DFT results

At the SevenNet-l3i5 (machine-learned potential) level, monoclinic LaYAg3Zn (space group Cm) (+2% biaxial strain in the (100) plane) shows a volume per atom of 23.5 A^3/atom.

According to PET-OMAD-S (machine-learned potential), tetragonal Ti5W4 (space group I4/mmm) has a softest optical mode frequency at q = 0 (negative if unstable) of 76.59 cm-1.

At the PBEsol+DMFT level, orthorhombic MnFeZn4 (space group Immm) shows a largest screened d-shell local moment in the paramagnetic phase of 3.215 Bohr magnetons and a maximum instantaneous local moment of a d shell of 3.392 Bohr magnetons.

At the r2SCAN meta-GGA level, Au6Sn5 (space group C2/c) shows a DOS within ~0.4 eV of E_F of 0.367 states/eV per atom.